First-principles data

Within PBEsol, LiCa<sub>3</sub>MgB<sub>3</sub>N<sub>6</sub> (No. 166) (remark: doubtful: the cell and its end members may not have kept one structure) is found to have an energy of mixing from LiCa4B3N6 and LiMg4B3N6 in the Im-3m structure of -6.014 meV/atom.